Simulation summary

r2SCAN+rVV10 predicts that NaSr<sub>2</sub>Sn<sub>3</sub> (Cmcm) has a density of 4.61 g/cm³, an energy above competing phases of -2 meV/atom, a cohesive energy of 3.21 eV/atom and a states at Fermi level of 0.22 per eV per atom.